Simulation summary

Task: estimate the r²SCAN+rVV10 result for SiMe4 adsorbed on fluorinated β-Ga2O3(010), with 2.9 terminal F and 8.7 bridging F per nm² (non-dissociative adsorption, θ = 0.73 nm⁻²) (remark: the surface is metastable, as it has a lower form; a bond of the surface opens).
Answer: minimum C-Ga distance between adsorbate C and surface Ga 2.14 Å and maximum adsorption-induced Si–C bond length change 0.090 Å